Simulation summary

YSc3Pd8Sn4 (No. 166) by DFT-r2SCAN -> plasma frequency 3.93 eV, rms Fermi velocity 5.07 ×10⁵ m/s, resistivity times mean free path 17.0 ×10⁻¹⁶ Ω m², lowest plasma frequency 3.51 eV, highest plasma frequency 4.13 eV, resistivity times mean free path along best axis 15.5 ×10⁻¹⁶ Ω m²
Gd2V2O7 (No. 227) by DFT-HSE06 -> calculated band gap 1.9 eV
Ca5ZnO6 (C2/m) by DFT-r2SCAN -> electrons per atom (filled shells, Zn 3d) 10, band centre from the valence band top (filled shells, Zn 3d) -4.46 eV, electrons per atom (filled shells, O 2p) 5.4, band centre from the valence band top (filled shells, O 2p) -1.10 eV
Cs2Cu3ZrF12 (No. 166) by DFT-r2SCAN -> bulk over shear modulus 2.02, longitudinal sound speed 3.92 km/s, transverse sound speed 2.14 km/s, mean sound speed 2.39 km/s, Debye temperature 277 K, minimum lattice thermal conductivity 0.70 W/(m K)
InSnSe3 (P-31m) by r2SCAN+rVV10 -> bulk over shear modulus 2.51, longitudinal sound speed 2.86 km/s, transverse sound speed 1.46 km/s, mean sound speed 1.64 km/s, Debye temperature 161 K, minimum lattice thermal conductivity 0.35 W/(m K)
CsVOBr4 (No. 5) by DFT-r2SCAN -> r2SCAN gap without the coupling 0.93 eV
YRuSi2 (No. 62) by DFT-r2SCAN -> nearest neighbours (Ru–Si) 2.35 Å, nearest neighbours (Y–Si) 2.96 Å
YTi2In4 (No. 139) by DFT-r2SCAN -> volume 22 Å³/atom